Simulation summary

LaRhPdSb₂ (P4/nmm) by DFT-r2SCAN → real part ε_1 of the complex permittivity for 633 nm light 2.1, imaginary part of the dielectric function at 633 nm 10
Ba₂Ge₂Si (C2/m) by DFT-r2SCAN → real part ε_1 of the complex permittivity for 633 nm light 4.2, imaginary part of the dielectric function at 633 nm 12